Simulation summary

1. intermetallic ScTi₂Fe₃ (P4/mmm), Ta substituting for Ti (Ta_Ti), 1 of 8 replaced: r2SCAN+rVV10 mean density of states in a window of roughly ±0.4 eV centred on EF 0.490 states/eV per atom
2. intermetallic TaTiWMo₅ (P4₂/mmc): r2SCAN meta-GGA mean density of states in a window of roughly ±0.4 eV centred on EF 0.626 states/eV per atom, ΔH_mix relative to TaW₂Mo₅ (P42/mmc) and TaTi₂Mo₅ (P42/mmc) -35.31 meV atom⁻¹
3. intermetallic Pt₃Pd₃Zn (P6₃/m): DFT (PBEsol) mean density of states in a window of roughly ±0.4 eV centred on EF 1.251 states/eV per atom
4. intermetallic Co₃PtAl₄ (P4/mmm), Zn substituting for Al (Zn_Al), 1 of 16 replaced: HSE06 hybrid DFT mean density of states in a window of roughly ±0.4 eV centred on EF 0.270 states/eV per atom
5. AuIn2 (Fm-3m), Mo substituting for Au, 1 in 8: HSEsol mean density of states in a window of roughly ±0.4 eV centred on EF 0.317 states/eV per atom
6. yttrium iridium germanide Y₄Ir₇Ge₆ (Im3̄m): r2SCAN+SOC mean density of states in a window of roughly ±0.4 eV centred on EF 0.364 states/eV per atom
7. Fr3As (P63/mmc), neutral As interstitial, 24-atom cell: revTPSS mean density of states in a window of roughly ±0.4 eV centred on EF 1.122 states/eV per atom
8. SrCaF2 (R-3m): HSE06 hybrid DFT (remark: doubtful: the average over energy may be far from the value at the Fermi level itself, and can even change the other way) mean density of states in a window of roughly ±0.4 eV centred on EF 0.233 states/eV per atom
9. hafnium zirconium titanium nitride HfZrTiN₃ (P2/m): DFT-LDA mean density of states in a window of roughly ±0.4 eV centred on EF 0.345 states/eV per atom
10. Cu2ZnSnSe3Te (Cm), P substituting for Te, 1 in 4: DFT (PBEsol) mean density of states in a window of roughly ±0.4 eV centred on EF 0.266 states/eV per atom
11. gold germanide Au₁₂Ge (Im3̄): HSE12s (remark: doubtful) mean density of states in a window of roughly ±0.4 eV centred on EF 0.304 states/eV per atom
12. iridium boride IrB (P6₃/mmc), neutral H at an interstitial site (Hᵢ), calculated in a cell of 32 atoms: DFT-LDA mean density of states in a window of roughly ±0.4 eV centred on EF 0.191 states/eV per atom
13. intermetallic GdCd₂ (P6/mmm), Lu substituting for Gd (Lu_Gd), 16.7% Lu-doped: r2SCAN meta-GGA mean density of states in a window of roughly ±0.4 eV centred on EF 0.591 states/eV per atom, spin polarization near the Fermi level 16.04 %, net spin magnetization integrated over the cell 38.81 μ_B, largest single-site spin moment (m_max) 7.469 μ_B
14. ordered SrGa₀.₅Al₃.₅ (P4̄m2): DFT (PBEsol) mean density of states in a window of roughly ±0.4 eV centred on EF 0.273 states/eV per atom
15. Ti2NbB4 (Immm), Ta substituting for Nb, 1 in 5: SCAN mean density of states in a window of roughly ±0.4 eV centred on EF 0.290 states/eV per atom
16. calcium scandium silver germanide Ca₂ScAg₄Ge₃ (P4̄m2): DFT (PBEsol) mean density of states in a window of roughly ±0.4 eV centred on EF 0.435 states/eV per atom
17. intermetallic Co₃Ni₇ (C2/m): r2SCAN meta-GGA mean density of states in a window of roughly ±0.4 eV centred on EF 0.983 states/eV per atom, spin polarization near the Fermi level -71.63 %, largest single-site spin moment (m_max) 2.041 μ_B
18. tantalum niobium silicide TaNb₄Si₃ (I4/mcm): HSEsol mean density of states in a window of roughly ±0.4 eV centred on EF 0.407 states/eV per atom
19. copper mercury cobalt sulfide CuHgCo₂S₄ (P2/m): HSE06 hybrid DFT mean density of states in a window of roughly ±0.4 eV centred on EF 0.326 states/eV per atom
20. intermetallic La₄AgGa (P4/mcc), Ba substituting for La (Ba_La), 1 of 16 replaced: r2SCAN+SOC mean density of states in a window of roughly ±0.4 eV centred on EF 1.169 states/eV per atom
21. intermetallic Ti₅NbIr₆ (Immm): r2SCAN+SOC mean density of states in a window of roughly ±0.4 eV centred on EF 0.568 states/eV per atom
22. HfZrCTe (P63mc), I substituting for Te, 1 in 8: r2SCAN meta-GGA mean density of states in a window of roughly ±0.4 eV centred on EF 0.283 states/eV per atom
23. francium silver fluoride Fr₂AgF₆ (Fm3̄m): r2SCAN+rVV10 (remark: doubtful: a missing or small moment may come from starting with too little spin, or none) mean density of states in a window of roughly ±0.4 eV centred on EF 0.608 states/eV per atom
24. intermetallic WPd₆In (P4/mmm): DFT (PBEsol) mean density of states in a window of roughly ±0.4 eV centred on EF 0.636 states/eV per atom
25. intermetallic Fe₂Co₄PdPt₅ (Cm): DFT (PBEsol) mean density of states in a window of roughly ±0.4 eV centred on EF 1.091 states/eV per atom, spin polarization near the Fermi level -49.53 %, largest single-site spin moment (m_max) 2.812 μ_B
26. Mo₃WReS₉Te (Cm): r2SCAN+D3(BJ) mean density of states in a window of roughly ±0.4 eV centred on EF 0.377 states/eV per atom, spin polarization near the Fermi level 10.37 %, largest single-site spin moment (m_max) 0.438 μ_B, ΔH_mix relative to Mo₄ReS₉Te (Cm) and W₄ReS₉Te (Cm) -3.939 meV atom⁻¹
27. intermetallic CaIn₃ (P6₃/mmc), Hf substituting for Ca (Hf_Ca), 1 of 6 replaced: r2SCAN+SOC mean density of states in a window of roughly ±0.4 eV centred on EF 0.446 states/eV per atom
28. intermetallic BaMgAgGa (R3m), neutral Mg on the Ag site (Mg_Ag), calculated in a cell of 32 atoms: r2SCAN+D3(BJ) mean density of states in a window of roughly ±0.4 eV centred on EF 0.594 states/eV per atom
29. intermetallic Co₄Pd₃Ni₃ (P3m1): SCAN+rVV10 mean density of states in a window of roughly ±0.4 eV centred on EF 0.885 states/eV per atom, spin polarization near the Fermi level -65.34 %, largest single-site spin moment (m_max) 2.036 μ_B
30. rock-salt ScS (Fm3̄m), B substituting for S (B_S), 12.5% B-doped: HSE12s mean density of states in a window of roughly ±0.4 eV centred on EF 0.300 states/eV per atom
31. In₅N₃P₂ (R3m), neutral N vacancy (V_N) (site 1 of 3), calculated in a cell of 30 atoms: DFT-LDA mean density of states in a window of roughly ±0.4 eV centred on EF 0.162 states/eV per atom
32. intermetallic TiAl₇ (C2/m), Nb substituting for Ti (Nb_Ti), 1 of 9 replaced: DFT (PBEsol) (remark: doubtful) mean density of states in a window of roughly ±0.4 eV centred on EF 0.499 states/eV per atom